Simulation summary

Q: What does RS-DDH give for a neutral vacant N site (VN) (next to 1 Al and 3 Ga) in ordered In0.125Ga0.75Al0.125N in F-43m (calculated in a cell of 32 atoms)?
A: The calculated widest gap in the density of states around EF is 1.734 eV and the calculated E_gap (HOMO-LUMO) is 0.000 eV.

Q: What does r2SCAN give for MgScCu2 in P4/mmm?
A: The unit-cell edge length a is 3.189 Å and the unit-cell parameter c is 6.389 Å.

Q: What does r²SCAN+SOC give for the CaGa4V2 (101) surface in I4/mmm (12.1 Å thick film)?
A: The work function Φ is 4.72 eV.

Task: estimate the r2SCAN result for Ga-site Al (AlGa) in GaSiZr4 in I422 (1 out of 4).
Answer: substitutional energy 0.47 eV

Task: estimate the r²SCAN+D4 result for Ba-site Sr (SrBa) in BaCuO7P2 in P-1 (1 out of 4).
Answer: total spin moment per cell 4 μ_B and largest on-site spin moment 0.734 μ_B

Task: estimate the r2SCAN result for PdRb2SSe in Cmc21 (remark: doubtful).
Answer: directionally averaged hole effective mass (harmonic mean) 1.484 m₀

Q: What does MACE-MPA-0+D3(BJ) (machine-learned potential) give for Ga11GeS6Se6 in P3 (large pair separation)?
A: The E(pair) − E(isolated defects) is -0.208 eV.

Task: estimate the MACE-MPA-0+D3(BJ) (machine-learned potential) result for a neutral vacant Zn site (VZn) (site 3 of 3) in S2Se3TeZn6 in P-4m2 (pure-element reservoirs, 24-atom supercell).
Answer: formation enthalpy 3.22 eV

Q: What does PET-OMat-S (machine-learned potential) give for neutral H at an interstitial site (H_i) in GaMg14Zn in P-6m2 (pure-element reservoirs, 48-atom supercell)?
A: The formation enthalpy is 0.29 eV.

Q: What does r²SCAN-L give for Co-site In (InCo) in AlCo2Si2 in P-3m1 (1 out of 12) (remark: doubtful: it includes the strain energy of another functional's geometry)?
A: The substitutional energy is 3.99 eV.

Task: estimate the r2SCAN result for GeHf2 in I4/mcm.
Answer: near-Fermi-level density of states (DOS, window half-width ≈ 0.4 eV) 0.368 states/eV per atom

Q: What does PBEsol give for O-site Ge (Ge_O) (site 3 of 4) in NbO5V in Pnma (1 out of 20)?
A: The substitutional energy is 5.79 eV.